First-principles data

Within r²SCAN+U, the zinc iron rhodium oxide ZnFeRhO4 (space group Imma) is found to have a VB1–VB2 splitting in the spin channel of the VBM of 0.20 eV.
Within DFT (r2SCAN), the silver niobium molybdenum oxide AgNbMoO6 (space group P-31c) is found to have an elastic constant C11 of 216 GPa, an elastic constant C12 of 148 GPa, an elastic constant C13 of 37.5 GPa, an elastic constant C33 of 70.2 GPa, an elastic constant C44 of 15.5 GPa and an elastic constant C15 of 2.2 GPa.
Within hybrid DFT (HSE06), RbMg(CO3)F (space group P-62m) is found to have a calculated band gap of 6.78 eV.
the La-Pd-Sn compound La2Pd2Sn (space group P4/mbm) was studied in DFT (r2SCAN), where its per-atom electron population of the occupied Sn(5s) states equals 1.4, its mean energy of the filled tin 5s states measured from the Fermi level equals -7.32 eV, its per-atom electron population of the occupied Sn(5p) states equals 2.8 and its mean energy of the filled tin 5p states measured from the Fermi level equals -2.16 eV.
the V-Mn-Ru compound VMnRu2 (space group P4/mmm) was studied in DFT (r2SCAN), where its V 3d PDOS at EF (states/eV/V atom) equals 0.70, its Mn 3d PDOS at EF (states/eV/Mn atom) equals 0.24 and its Ru 4d PDOS at EF (states/eV/Ru atom) equals 0.40.
Within DFT (r2SCAN), Ni3PtZn4 (space group Pmmm) is found to have a N(EF) of 0.27 per eV per atom.
Within DFT (r2SCAN), La5AgGa4 (space group P4/mmm) is found to have an intensity reflection coefficient at 450 nm of 60 %, an intensity reflection coefficient at 550 nm of 61 %, an intensity reflection coefficient at 633 nm of 62 % and an intensity reflection coefficient at 650 nm of 62 %.
Within r²SCAN+rVV10, the lanthanum technetium chloride La2Tc2Cl (space group P6_3/mmc) is found to have a ρλ figure of merit along the worst transport axis of 391 ×10⁻¹⁶ Ω m².
Within DFT (r2SCAN), the Nb-Mo compound NbMo4 (space group C2/m) is found to have a per-atom electron population of the occupied Nb(4d) states of 4.2, a mean energy of the filled niobium 4d states measured from the Fermi level of -2.41 eV, a per-atom electron population of the occupied Mo(4d) states of 5.1 and a mean energy of the filled molybdenum 4d states measured from the Fermi level of -2.69 eV.
Within DFT (r2SCAN), the Ba-Pd-In-Sn compound BaPdInSn2 (space group I4mm) (remark: metallic, and in good metals electrons carry most of the heat) is found to have an electronic thermal conductivity LσT at 300 K (Wiedemann–Franz) of 31 W/(m K), a bulk modulus divided by modulus of rigidity of 2.20, a longitudinal wave velocity of 3.60 km s⁻¹, a transverse speed of sound of 1.92 km s⁻¹, a mean sound speed of 2.14 km s⁻¹, a characteristic Debye temperature Θ of 212 K and a minimum lattice thermal conductivity κ_min of 0.46 W/(m K).
CuMn2Br5 (space group Cm) was studied in r²SCAN+U+rVV10, where its me* along b equals 0.46 m_e, its effective mass of electrons at an angle of 5° to the normal of the (100) plane equals 0.57 m_e and its effective mass mn* for electrons 5° away from the c axis equals 0.68 m_e.
the Ta-Fe-Ru compound Ta3FeRu2 (space group P4/mmm) was studied in DFT (r2SCAN), where its per-atom electron population of the occupied Ta(5d) states equals 3.9, its mean energy of the filled tantalum 5d states measured from the Fermi level equals -3.35 eV, its per-atom electron population of the occupied Fe(3d) states equals 6.8, its mean energy of the filled iron 3d states measured from the Fermi level equals -2.42 eV, its per-atom electron population of the occupied Ru(4d) states equals 7.3 and its mean energy of the filled ruthenium 4d states measured from the Fermi level equals -3.71 eV.